Computed values

formula, theory, remark, result
amorphous Sn77Zn10Al8Ga5 oxide, r2SCAN+rVV10, a learned potential made the glass, mass density 6.225 g/cc; E-modulus 125 GPa; average cation coordination number 5.62; average bond length d_avg 2.042 Å; ΔEf -1.85 eV/atom
non-crystalline Fe46Co26Zr12B16 (at.%), r2SCAN, a learned potential made the glass, mass density 7.532 g/cc; mean coordination 12.1; average bond length d_avg 2.562 Å; ΔEf -0.0439 eV/atom
"a-Ti–Ta–Pb–O (21.7 at.% Ti, 9.1 at.% Ta, 1.6 at.% Pb and 67.6 at.% O)", r2SCAN+rVV10, a learned potential made the glass, mass density 5.512 g/cc; E-modulus 101 GPa; average cation coordination number 5.69; average bond length d_avg 1.980 Å; ΔEf -3.14 eV/atom
"a-Si–Sr–O–N (38.4 at.% Si, 4.7 at.% Sr, 7.4 at.% O and 49.5 at.% N)", r2SCAN+rVV10, a learned potential made the glass, mass density 3.192 g/cc; E-modulus 195 GPa; average cation coordination number 4.37; average bond length d_avg 1.914 Å; ΔEf -1.34 eV/atom
"a-Ta–Hf–Nb–O (21.4 at.% Ta, 5.6 at.% Hf, 2.3 at.% Nb and 70.6 at.% O)", r2SCAN+rVV10, a learned potential made the glass, mass density 7.555 g/cc; E-modulus 105 GPa; average cation coordination number 5.84; average bond length d_avg 1.997 Å; ΔEf -3.12 eV/atom
a-GeSeS (atomic ratio Ge:Se:S = 42:28:30), r2SCAN+rVV10, a learned potential made the glass, mass density 3.903 g/cc; E-modulus 24.8 GPa; mean coordination 2.81; average bond length d_avg 2.358 Å; ΔEf -0.194 eV/atom
amorphous Ge28Sb12Se60, r2SCAN+rVV10, a learned potential made the glass, mass density 4.652 g/cc; E-modulus 20.4 GPa; mean coordination 2.68; average bond length d_avg 2.469 Å; ΔEf -0.181 eV/atom
amorphous TiNiAl alloy (atomic ratio Ti:Ni:Al = 56:24:20), r2SCAN, a learned potential made the glass, mass density 5.092 g/cc; mean coordination 12.3; average bond length d_avg 2.776 Å; ΔEf -0.258 eV/atom
a-GeSbSe (atomic ratio Ge:Sb:Se = 17:11:72), r2SCAN+rVV10, a learned potential made the glass, mass density 4.447 g/cc; E-modulus 14.3 GPa; mean coordination 2.47; average bond length d_avg 2.447 Å; ΔEf -0.143 eV/atom
"a-La–Al–O–N (22.5 at.% La, 20.8 at.% Al, 40.3 at.% O and 16.4 at.% N)", r2SCAN+rVV10, a learned potential made the glass, mass density 5.124 g/cc; E-modulus 99.4 GPa; average cation coordination number 5.35; average bond length d_avg 2.258 Å; ΔEf -2.86 eV/atom
amorphous Si56Y44 oxynitride with 7% N, a learned potential, -, mass density 3.712 g/cc; number density (ρN) 74.05 atoms/nm³; average cation coordination number 5.143
a-SbTeS (atomic ratio Sb:Te:S = 10:72:18), r2SCAN+rVV10, a learned potential made the glass, mass density 5.312 g/cc; E-modulus 19.6 GPa; mean coordination 2.33; average bond length d_avg 2.735 Å; ΔEf 0.0585 eV/atom
"a-Zr–Sc–O (28.2 at.% Zr, 6.2 at.% Sc and 65.6 at.% O)", r2SCAN+rVV10, a learned potential made the glass, mass density 5.270 g/cc; E-modulus 143 GPa; average cation coordination number 6.51; average bond length d_avg 2.131 Å; ΔEf -3.69 eV/atom
"a-Al–Si–O (21.4 at.% Al, 15.5 at.% Si and 63.1 at.% O)", r2SCAN+rVV10, a learned potential made the glass, mass density 2.762 g/cc; E-modulus 113 GPa; average cation coordination number 4.33; average bond length d_avg 1.739 Å; ΔEf -3.07 eV/atom
"a-Zn–Ga–O (22.7 at.% Zn, 21.8 at.% Ga and 55.5 at.% O)", r2SCAN+rVV10, a learned potential made the glass, mass density 5.315 g/cc; E-modulus 92.6 GPa; average cation coordination number 4.31; average bond length d_avg 1.929 Å; ΔEf -1.80 eV/atom
"a-Zr–La–Ba–O (19.8 at.% Zr, 13.9 at.% La, 2.9 at.% Ba and 63.4 at.% O)", r2SCAN+rVV10, a learned potential made the glass, mass density 5.723 g/cc; E-modulus 97.2 GPa; average cation coordination number 6.59; average bond length d_avg 2.337 Å; ΔEf -3.68 eV/atom
amorphous Zr65Sc35 oxide, r2SCAN+rVV10, a learned potential made the glass, mass density 5.012 g/cc; E-modulus 142 GPa; average cation coordination number 6.35; average bond length d_avg 2.126 Å; ΔEf -3.71 eV/atom
amorphous Hf63Zr16Sc14Y7 oxynitride with 13% N, r2SCAN+rVV10, a learned potential made the glass, mass density 7.862 g/cc; E-modulus 135 GPa; average cation coordination number 6.17; average bond length d_avg 2.133 Å; ΔEf -3.45 eV/atom
amorphous In38Zn34Ga28 oxide, r2SCAN+rVV10, a learned potential made the glass, mass density 6.105 g/cc; E-modulus 100 GPa; average cation coordination number 4.85; average bond length d_avg 2.041 Å; ΔEf -1.78 eV/atom
amorphous NiCoBP alloy (atomic ratio Ni:Co:B:P = 55:5:18:22), r2SCAN, a learned potential made the glass, mass density 7.094 g/cc; mean coordination 10.4; average bond length d_avg 2.353 Å; ΔEf -0.261 eV/atom
"a-Al–Zn–Sn–O (16.6 at.% Al, 16.2 at.% Zn, 8.7 at.% Sn and 58.5 at.% O)", r2SCAN+rVV10, a learned potential made the glass, mass density 5.012 g/cc; E-modulus 125 GPa; average cation coordination number 4.78; average bond length d_avg 1.941 Å; ΔEf -2.30 eV/atom
"a-Ga–Hf–Al–O (18.8 at.% Ga, 11.7 at.% Hf, 7.2 at.% Al and 62.3 at.% O)", r2SCAN+rVV10, a learned potential made the glass, mass density 6.355 g/cc; E-modulus 126 GPa; average cation coordination number 5.11; average bond length d_avg 1.958 Å; ΔEf -2.80 eV/atom
"a-Si–Y–Ca–O (20.1 at.% Si, 13.2 at.% Y, 3.3 at.% Ca and 63.4 at.% O)", r2SCAN+rVV10, a learned potential made the glass, mass density 3.550 g/cc; E-modulus 79.1 GPa; average cation coordination number 5.19; average bond length d_avg 2.038 Å; ΔEf -3.35 eV/atom
"a-Nb–W–Te–O (8.3 at.% Nb, 6.5 at.% W, 14.9 at.% Te and 70.2 at.% O)", r2SCAN+rVV10, a learned potential made the glass, mass density 5.517 g/cc; E-modulus 49.0 GPa; average cation coordination number 4.77; average bond length d_avg 1.932 Å; ΔEf -1.90 eV/atom
"a-Si–Al–Na–O (21.9 at.% Si, 11.5 at.% Al, 3.7 at.% Na and 62.9 at.% O)", r2SCAN+rVV10, a learned potential made the glass, mass density 2.411 g/cc; E-modulus 73.2 GPa; average cation coordination number 4.17; average bond length d_avg 1.768 Å; ΔEf -2.99 eV/atom
"a-Hf–Al–La–O (14.5 at.% Hf, 11.5 at.% Al, 11.1 at.% La and 62.9 at.% O)", r2SCAN+rVV10, a learned potential made the glass, mass density 6.714 g/cc; E-modulus 110 GPa; average cation coordination number 5.87; average bond length d_avg 2.172 Å; ΔEf -3.61 eV/atom
amorphous CoNiB alloy (atomic ratio Co:Ni:B = 59:17:24), r2SCAN, a learned potential made the glass, mass density 8.261 g/cc; mean coordination 12.1; average bond length d_avg 2.376 Å; ΔEf 0.0128 eV/atom
"a-Al–Sc–Hf–O (29.4 at.% Al, 5.9 at.% Sc, 3.9 at.% Hf and 60.8 at.% O)", r2SCAN+rVV10, a learned potential made the glass, mass density 4.094 g/cc; E-modulus 148 GPa; average cation coordination number 4.93; average bond length d_avg 1.903 Å; ΔEf -3.36 eV/atom
"a-In–Si–Sn–O (21 at.% In, 10.3 at.% Si, 5.5 at.% Sn and 63.2 at.% O)", r2SCAN+rVV10, a learned potential made the glass, mass density 5.603 g/cc; E-modulus 101 GPa; average cation coordination number 5.21; average bond length d_avg 2.028 Å; ΔEf -2.13 eV/atom
amorphous Si73Al27 oxynitride with 20% N, r2SCAN+rVV10, a learned potential made the glass, mass density 2.610 g/cc; E-modulus 118 GPa; average cation coordination number 4.02; average bond length d_avg 1.692 Å; ΔEf -2.57 eV/atom
"a-Al–Si–O–N (27.6 at.% Al, 12.4 at.% Si, 47.4 at.% O and 12.6 at.% N)", r2SCAN+rVV10, a learned potential made the glass, mass density 2.992 g/cc; E-modulus 153 GPa; average cation coordination number 4.32; average bond length d_avg 1.787 Å; ΔEf -2.68 eV/atom
amorphous NiSi alloy (atomic ratio Ni:Si = 83:17), r2SCAN, a learned potential made the glass, mass density 8.269 g/cc; mean coordination 12.2; average bond length d_avg 2.463 Å; ΔEf -0.172 eV/atom